DFT results

Within r²SCAN+rVV10, the CoSi2(111)/CoF2(100) interface (remark: this method failed a lab check: work of separation) is found to have a work of separation of 1.05 J m-2.

Within r²SCAN+rVV10 with HSE06 band edges, a bilayer with PtSTe on top of MoSe2 (remark: this method failed a lab check: barrier for holes) is found to have a VBM of MoSe2 relative to PtSTe of -0.598 eV.

Within HSE06+SOC, the interface of In0.25Al0.75As0.25P0.75 with ZnSe, strained to GaAs (110) is found to have a VBM of In0.25Al0.75As0.25P0.75 relative to ZnSe of 0.332 eV, a calculated E_g(In0.25Al0.75As0.25P0.75) of 2.054 eV and a calculated E_g(ZnSe) of 2.318 eV.

Within r²SCAN+rVV10 with dielectric-dependent hybrid r²SCAN band edges, I-42d CdSnAs2(101) on I-42d ZnSnAs2(101), fit 2 (remark: not checked against measurements) is found to have a VBM of CdSnAs2 relative to ZnSnAs2 of -0.01 eV and a CBM of CdSnAs2 relative to ZnSnAs2 of -0.45 eV.